Calculated properties

When a neutral nickel vacancy (V_Ni) (site 1 of 2) in HfTaNi6 in P-6m2 (24-atom supercell) is calculated with r2SCAN, the mean outward shift of the defect site's first shell of neighbours is -0.010 Å and the largest shift of a host atom is 0.130 Å.
We ran r2SCAN+rVV10 on manganese replacing magnesium (Mn_Mg) (next to 4 Mg and 12 Zn) in Mg3IrZn8 in P3m1 (substitution level 1/9) and found that its density of states within about 0.4 eV of the Fermi level is 0.236 states/eV per atom, its spin polarisation near the Fermi level is -15.02 %, its net spin moment of the cell is 2.398 μB and its largest spin moment on one atom is 3.924 μB.